| Crystal | Symmetry | Theory | Result |
|---|---|---|---|
| La3CrS6 | Pnnm | r2SCAN | avg. Bader vol. (La) 20.2 Å^3; avg. Bader vol. (Cr) 10.5 Å^3; avg. Bader vol. (S) 25.9 Å^3 |
| AuIn | No. 63 | r2SCAN | width of the energy range where the principal components of Re ε differ in sign 0.00 eV; mean imaginary part of the interband dielectric function from 800 to 2500 nm 49 |